compound, symmetry, theory, result
SrAlSiN3, #9, "r2SCAN+U, at the ground state's structure", estimated 5d level depth (E_C − E_5d) of divalent europium 1.11 eV
TlInF6, R-3, r2SCAN+rVV10, electron effective mass for density of states calculations 0.52 mₑ; effective electron mass m_n* in the direction of lowest mass 0.49 mₑ; electron effective mass in the heaviest direction 0.55 mₑ; interband spacing to the next-higher band at the electron band edge 5.00 eV; hole density-of-states effective mass 11.07 mₑ; hole effective mass in the lightest direction 2.65 mₑ
PdPb, P63/mmc, r2SCAN+rVV10, cell volume per atom 21.6 A^3/atom
CaNi2, #191, r²SCAN, E_f -0.01 eV atom⁻¹